First-principles data

Q: What does HSE06 on r2SCAN geometries give for the nearest metal to an H on metal at interstitial H (charge -1) in low-density amorphous InGaZnO4 (5.24 g/cm³) (remark: such values missed their lab check; a learned potential made the glass; most sites probably have a lower form)?
A: The size of the quadrupole coupling C_Q of ⁷¹Ga (mean over 10 sites where that is Ga) is 26.4 MHz, the size of the quadrupole coupling C_Q of ⁷¹Ga (lowest of 10 sites where that is Ga) is 7.7 MHz, the size of the quadrupole coupling C_Q of ⁷¹Ga (highest of 10 sites where that is Ga) is 47.8 MHz, the scatter (1σ) of the size of the quadrupole coupling C_Q of ⁷¹Ga (over 10 sites where that is Ga) is 12.6 MHz, the size of the quadrupole coupling C_Q of ⁷¹Ga (mean over the 5 sites where it's bonded to 3 O and 1 H) is 27.9 MHz and the size of the quadrupole coupling C_Q of ⁷¹Ga (mean over the 5 sites where it's bonded to 4 O and 1 H) is 24.9 MHz.